First-principles data

HSE run on tetragonal Nb3Ru5B2 (space group P4/mbm), substitutional Cl impurity at the B site, 1 in 8 finished: substitution energy = 6.2 eV
HSE run on orthorhombic Ag4Cd2SiGeS4Se4 (space group Amm2) finished: volume = 25 Å³/atom